When the Si-doped Σ27(115)[11̄0] STGB in fcc Cu (Cu substitutional site, 0.7 Å off the boundary plane, 1 solute/1.00 nm²) is calculated with r2SCAN meta-GGA (remark: this method missed its lab check), the segregation energy ΔE_seg from a bulk Cu substitutional site (negative if bound) is -0.08 eV.
We ran r2SCAN meta-GGA on In at the coincidence boundary between Cu (111) and hexagonal wurtzite AlN (0001) terminated by Al (substitutional solute on the Cu sublattice at 3.2 Å from the interfacial plane, 0.72 nm² per solute, 13:9 supercell matching, rotation 13.9°, in-plane strain in AlN of -2.2% and -2.2%) (remark: not checked against measurements; an idealized interface, with no sites tried inside the AlN) and found that its segregation energy ΔE_seg from a bulk Cu substitutional site (negative if bound) is -0.12 eV.
We ran DFT (PBEsol) on V at the Cu(111)/3C-SiC(111) coincidence interface with Si-terminated SiC (solute coverage 1 atom per 0.72 nm², 13:9 coincidence cell, 13.9° rotation, SiC strained -1.4% and -1.4%) (remark: not checked against measurements; an idealized interface, with no sites tried inside the SiC) and found that its energy change on moving the solute from a substitutional site in bulk Cu to the most stable segregation site is -0.91 eV.
We ran r2SCAN meta-GGA on Mo at the coincidence boundary between Cu (111) and Ru (0001) (Cu site, d = 3.2 Å from interface, 0.72 nm²/solute atom, surface cells 13:12, twist θ = 16.1°, ε(Ru) = -2.7% and -2.7%) (remark: not checked against measurements; an idealized interface, with no sites tried inside the Ru) and found that its segregation energy ΔE_seg from a bulk Cu substitutional site (negative if bound) is -0.29 eV.
We ran RPBE on Se impurity at the coincidence-matched Cu(111)/Ta(110) (bcc) heterointerface (interfacial solute density of one atom per 0.78 nm², 14:10 surface cells in coincidence at 10.2°, tantalum layer strained by 3.1% and -2.7%) (remark: not checked against measurements; an idealized interface, with no sites tried inside the Ta) and found that its energy change on moving the solute from a substitutional site in bulk Cu to the most stable segregation site is -0.86 eV.
We ran r2SCAN meta-GGA on Mn at the Cu/rock-salt TaN coincidence interface (Cu(111) ∥ TaN(111), Ta-terminated) (substitutional solute on the Cu sublattice at 1.1 Å from the interfacial plane, 0.72 nm² per solute, 13:9 supercell matching, rotation 13.9°, in-plane strain in TaN of -2.3% and -2.3%) (remark: not checked against measurements; an idealized interface, with no sites tried inside the TaN; the partner has distorted) and found that its segregation energy ΔE_seg from a bulk Cu substitutional site (negative if bound) is -0.08 eV.
When Hf at the coincidence interface of Cu(111) with O-terminated α-quartz SiO2(0001) (one solute atom per 0.66 nm², matched at 4:1 surface cells, rotated by 0°, SiO2 strained by 2.8% and 2.8%) is calculated with DFT (PBEsol) (remark: not checked against measurements; an idealized interface, with no sites tried inside the SiO2; may depend strongly on the coverage), the energy change on moving the solute from a substitutional site in bulk Cu to the most stable segregation site is -4.09 eV.
When Pt segregant at the Ti-terminated Cu(111)/TiN(111) coincidence interface (most stable interstitial site that displaces no host atom, one solute atom per 0.66 nm², matched at 4:3 surface cells, rotated by 30°, TiN strained by -2.4% and -2.4%) is calculated with r2SCAN meta-GGA (remark: not checked against measurements; an idealized interface, with no sites tried inside the TiN), the segregation energy ΔE_seg from a bulk Cu substitutional site (negative if bound) is 0.92 eV.
We ran RPBE+D4 on Ta at the Cu(111)/bilayer graphene coincidence interface (solute density one per 0.66 nm², 12:13 coincidence cell, 16.1° rotation, graphene strained by -1.5% and -1.5%) (remark: not checked against measurements; an idealized interface, with no sites tried inside the graphene) and found that its energy change on moving the solute from a substitutional site in bulk Cu to the most stable segregation site is -0.19 eV.